Calculated properties

unpassivated β-Si₃N₄ (101̄0) surface, etch step HCl(g) → Cl (on 1 Si) + H (on 1 N) (HCl splitting its H-Cl bond, starting over Si and N), cell area 1.32 nm²; rev-vdW-DF2//r²SCAN+rVV10 (remark: not checked against measurements; a barrierless path may exist); reverse activation barrier: 3.43 eV
α-cristobalite SiO2(101) with 4.9 F per nm², etch step (*O)2SiF2 + HF(g) + NH3(g) → (*O)SiF3 + *OH + NH3(g) (HF breaking the Si-O back bond, with NH3 as the proton's relay; once the site has reacted with 1 HF), 1.63 nm² cell; HSE06-D3(BJ)//r²SCAN+rVV10 with a CCSD(T) cluster correction (remark: r2SCAN+rVV10 missed its lab check on barriers; a barrierless path may exist; a higher saddle may lie on the way; the saddle covers only a later part of the step; the saddle covers only part of the step); ΔE‡_rev (adsorbed products → TS): 0.25 eV
2×2 In adatom structure of clean InN(0001), reaction B(C2H5)3(g) → B(C2H5)2* + C2H5* (dissociative adsorption; B(C2H5)2 goes to the In adatom and C2H5 to the In rest atom) at an adatom and the nearest rest atom (bare In and bare In), 1.30 nm² supercell; RPBE//r²SCAN+rVV10 (remark: r2SCAN+rVV10 missed its lab check on barriers; the path was followed in a higher electronic state); barrier for the reverse reaction: 0.59 eV